PBEsol on HSE06 geometries gives a complex of a Ga-on-Al substitution and a Hf-on-Al substitution (Ga_Al–Hf_Al) in wurtzite aluminum nitride in P63mc (charge 0, spin 1/2, about C1 symmetry, nucleus: Al with 4 N at 1.90 to 1.92 Å, 2.98 Å from the atom with the most spin) a quadrupole coupling constant C_Q(²⁷Al) of -1.80 MHz and a Voronoi spin population of the atom of 0.106 electrons.